DFT results

HSE06 ΔSCF on r2SCAN+rVV10 geometries gives a surface Al atom (bonded to 3 O, and to N of the adsorbate; 0.3 Å above the adsorbate-free surface's top heavy atom) beside intact adsorbed aniline on bare α-Al2O3(0001) (coverage 0.73 per nm²) an Al 2p3/2 chemical shift referenced to the substrate's own Al 2p3/2 line of -0.21 eV.

PBEsol ΔSCF on r2SCAN+rVV10 geometries gives an Al atom (in CH3AlCl; bonded to C and Cl, and to 2 N and Al of the surface) of reacted AlMe2Cl (split into CH3AlCl (on Al and N) and CH3 (on Al)) on clean AlN(101̄0) (coverage 1.08 × 10¹⁴ cm⁻²) (remark: not checked against measurements; other products may be lower) an Al 2p3/2 XPS chemical shift vs. gas-phase Al(CH3)2Cl (its Al bonded to 2 C and Cl) of -1.61 eV.

RPBE ΔSCF on r2SCAN+rVV10 geometries predicts that a surface Al atom (bonded to 6 Ru and 4 Al, and to I and Hf of the adsorbate; 0.1 Å below the adsorbate-free surface's top heavy atom; one of 2 alike) beside intact adsorbed HfI4 on clean RuAl(110) (coverage 1.00 × 10¹⁴ cm⁻²) (remark: its lab check passed, but had no case like this; partly dissociated, with a bond stretched by over 18%) has an Al 2p3/2 chemical shift referenced to the substrate's own Al 2p3/2 line of 0.41 eV.

RPBE ΔSCF on r2SCAN+rVV10 geometries gives a surface Al atom (bonded to 6 Ni and 2 Al, and to Cl of the adsorbate; 0.2 Å above the adsorbate-free surface's top heavy atom; one of 2 alike) beside intact adsorbed GaCl3 on bare NiAl(110) (coverage 1.08 per nm²) (remark: its lab check passed, but had no case like this; at best metastable, as a reacted form is lower) an Al 2p3/2 chemical shift referenced to the substrate's own Al 2p3/2 line of 0.48 eV.

r2SCAN ΔSCF on r2SCAN+rVV10 geometries predicts that an Al atom (bonded to 3 N, and to Si of the surface) of intact adsorbed Al(NMe2)3 on bare Si(100), with buckled dimers (p(2×2)) (coverage 0.85 per nm²) (remark: not checked against measurements) has a core-level Al 2p3/2 binding-energy shift (relative to Al bonded to 3 N in gaseous Al(NMe2)3) of 0.40 eV, an initial-state part of the Al 2p3/2 shift (relative to Al bonded to 3 N in gaseous Al(NMe2)3) of 2.58 eV and a final-state (screening) part of the Al 2p3/2 shift (relative to Al bonded to 3 N in gaseous Al(NMe2)3) of -2.18 eV.